DFT-r2SCAN gives orthorhombic perovskite YScO3 a ΔHf of -3.85 eV/atom.

DFT-HSE06 gives Sr2MnTeO6 [P2_1/c] a ΔHf of -2.18 eV/atom.

B3LYP predicts that Pb7AlTi8O24 [Cm] has a ΔHf of -2.60 eV/atom.

DFT-r2SCAN predicts that Al48SnGe11O96 [C2/m] has a total magnetic moment per atom of 0.00 Bohr magnetons per atom.

DFT-r2SCAN gives Zr6O11 [Pmm2] a mean atomic volume of 11.9 Å^3/atom.

r2SCAN+rVV10, against HSE06's band edges predicts that H at an interstitial site (H_i) in realgar (As4S4) has a depth of the deepest CTL from the closest band edge of 0.99 eV, a position of the defect's donor level below E_CBM of 0.99 eV, an acceptor level above the VBM of 1.27 eV and a ΔE_form(H_i, q = +1) at the VBM of 0.53 eV.

r2SCAN+rVV10 predicts that Th6Mn23-type Lu6Fe23 [Fm-3m] has a ΔHf of -0.07 eV/atom.

DFT-r2SCAN predicts that BiSe2 [P2_1/c] (no spin) has a mean atomic volume of 27.9 Å^3/atom.

DFT-r2SCAN predicts that W3MoS8 [P-6m2] has a theoretical density of 6.56 g/cm^3, a formation energy ΔEcp relative to the most competing phases of 0 meV/atom and a cohesive energy (E_coh) of 5.36 eV/atom.

DFT-r2SCAN gives OsRh36Sn23 [R3] a shear modulus of 50 GPa and a tensile modulus of 136 GPa.

r2SCAN+rVV10 predicts that Zr15N16 [P-1] has a total magnetic moment per atom of 0.00 Bohr magnetons per atom.

DFT-r2SCAN gives AlTaO4 [P2/c] a theoretical density of 7.50 g/cm^3, a formation energy ΔEcp relative to the most competing phases of 9 meV/atom and a cohesive energy (E_coh) of 7.02 eV/atom. In experiments on AlTaO4 (alumotantite, Pbcn), the density is 7.47 g/cm³.